Compound & Space group & Theory & Result \\
\hline
InSe & Pnnm & self-consistent phonons (a learned potential corrected by r2SCAN+rVV10, on DFT's structure as the potential relaxed it when warm) & vibrational free energy at 600 K by SCPH in a potential corrected to r2SCAN -209.3 meV per atom; anharmonicity σ at 600 K by SCPH in a potential corrected to r2SCAN+rVV10 0.357 \\
GaO & Imm2 & self-consistent phonons (a learned potential corrected by r2SCAN+rVV10, on DFT's structure as the potential relaxed it when warm) & vibrational free energy at 600 K by SCPH in a potential corrected to r2SCAN -56.6 meV per atom; volume at 600 K by SCPH in a potential corrected to r2SCAN 15.21 Å³ per atom; anharmonicity σ at 600 K by SCPH in a potential corrected to r2SCAN+rVV10 0.284 \\